## Mn4Sn2Y in P42/mnm
DFT (r2SCAN) results
E_form: -0.28 eV/atom

## Cu2F5K in I4/mmm
DFT (r2SCAN) results
E_form: -2.11 eV/atom

## KMnO2 in Pmmn
harmonic phonons (r2SCAN+U+rVV10, with PBEsol+U's Born charges) results
r2SCAN+U frequency of the lowest zone-center optical mode (imaginary reported as negative): -112 1/cm
r2SCAN+U wavenumber of the highest optical mode at Γ excluding the non-analytical term: 629 1/cm
wavenumber of the softest cell-doubling mode from r²SCAN+U (negative when imaginary): -111 1/cm
wavenumber of the largest imaginary mode at the r²SCAN+U level (written as negative, 0 if absent): -112 1/cm
maximum phonon frequency (r2SCAN+U): 684 1/cm

## Rb2CrCl5 in P4/mmm
DFT (r2SCAN) results
magnetization μ_0M (r2SCAN): 0.00 T

## YPtZn2 in Pmmn
the RPA on formation and cohesion (on PBEsol's orbitals) results
RPA formation energy: -0.75 eV/atom

## 1:2 ordered perovskite barium zinc tantalate
r2SCANh results
net magnetization: 0.00 μB/atom

## B6TaWZr in P63/mmc
DFT (r2SCAN) results
mean atomic volume: 9.3 Å^3/atom

## B4NiYb in Pbam
DFT (r2SCAN) results
E_form: -0.52 eV/atom